formula; space group; case; theory; remark; result
the bcc Ta(110) / Si-terminated fluorite CoSi2(111) junction; -; listed from the bottom up, matched at 8:5 surface cells, strained by up to 0.8%, each crystal's close-packed rows turned from the last one's by 25°; LAK + Landauer transport; "the same calculation in r2SCAN missed its lab check on sharp joins of pure metals; an idealized interface"; "area-normalized resistance 1.45 fΩ m²; mean electron reflection probability for incidence from the lower Ta 73.9 %; average reflection probability of electrons arriving from the overlying CoSi2 48.4 %; ballistic Landauer conductance per unit area 0.4228 ×10¹⁵ S/m²"
RuAl; Pm-3m; magnesium diffusion via vacancies, Al-site species + V_Al pair, chemical-potential range cut off by elemental precipitation or spontaneous vacancies, stability against other compounds not imposed; optB86b-vdW on r2SCAN geometries; "the same calculation in r2SCAN missed its lab check; a structure wasn't relaxed in its final electronic state; an upper bound; the vacancy wasn't relaxed in its final electronic state; diffusion in real samples may be far faster"; "diffusion activation energy at the equilibrium vacancy concentration under Ru-rich conditions 5.40 eV; diffusion activation energy at the equilibrium vacancy concentration under Al-rich conditions 6.66 eV"
acid dissociation [ZrF3(OH)(H2O)4] ⇌ [ZrF3(OH)2(H2O)]⁻ + H⁺ + 2 H2O in water; -; -; ωB97M-V/SMD//B3LYP-D4 with 12 explicit outer waters plus a DLPNO-CCSD(T) correction found without them; "the same calculation in ωB97M-V/SMD missed its lab check; the method's mean absolute error on like measurements is 1.9 log units"; negative base-10 logarithm of the acid dissociation constant at 25 °C 4.5
amorphous HfO2 capacitor with TaN(001) electrodes and 4.8 excess O atoms per nm²; -; model's 2 O atoms bonded to two Hf in the amorphous HfO2 in a stack; PBEsol on r2SCAN geometries; "atoms' shifts narrowly missed their lab check; one small model of the interface; the stack has a lower, rebuilt form; the shift's zero is unsure by a few tenths of an eV"; "site-averaged initial-state O 1s XPS shift relative to the mean line 3 to 5.5 Å away from the metal in amorphous HfO2 -0.25 eV; lowest oxygen 1s core-level binding-energy shift (initial state) from the average over the amorphous HfO2 region 3 to 5.5 Å from the metal -0.39 eV; highest initial-state O 1s chemical shift referenced to the mean peak position in amorphous HfO2 between 3 and 5.5 Å from the metal -0.11 eV"
In2O3 with an amorphous structure; -; "In atom (bonded to 6 O; 2.54 Å from the defect) at interstitial H (charge -1; as H on metal; nearest metals In at 1.8 Å, In at 2.3 Å, In at 2.5 Å, In at 2.5 Å and In at 3.2 Å)"; r²SCAN; "such values missed their lab check, which had only other elements; a learned potential made the glass; usually not the lowest form at this charge"; "¹¹⁵In quadrupole coupling C_Q (eQV_zz/h) 201 MHz; asymmetry parameter of the nuclear quadrupole interaction 0.18"
Hf; P63/mmc; Te on Hf's site at the I2 stacking fault on (0001); r²SCAN; not checked against measurements; segregation energy at the site closest to the fault plane (negative = bound) -0.622 eV
lanthanum-doped wurtzite GaN (8.33% of cation sites); -; (0001)-oriented film at +3% biaxial strain, single Ga44La4N48 special quasirandom structure; r²SCAN; not checked against measurements; kt^2 4.3 %
(Mg, Ta)-codoped w-AlN with Mg on 16.7% and Ta on 8.33% of cation sites; -; (0001)-oriented film at -1% biaxial strain, single Al36Mg8Ta4N48 special quasirandom structure; r2SCAN+rVV10; -; "ECN of N 3.9; mean bond length around N 1.909 angstrom"